Crystal	Symmetry	Method	Result
triclinic C8H6BrIN2O3	P-1	r2SCAN+rVV10	electric field gradient Vzz at I 116 ×10²¹ V/m²; electric field gradient asymmetry η at the iodine nucleus 0.13; I NQCC (absolute value) 1937 MHz; I NQR frequency ν_NQR (highest line) 579 MHz; electric field gradient Vzz at Br 82.9 ×10²¹ V/m²; electric field gradient asymmetry η at the bromine nucleus 0.18
Ti2AlO	P63/mmc	r²SCAN	electric field gradient Vzz at Ti 1.15 ×10²¹ V/m²; electric field gradient asymmetry η at the titanium nucleus 0.00; Ti NQCC (absolute value) 6.85 MHz; Ti NQR frequency ν_NQR (highest line) 1.47 MHz; electric field gradient Vzz at Al -3.66 ×10²¹ V/m²; electric field gradient asymmetry η at the aluminum nucleus 0.00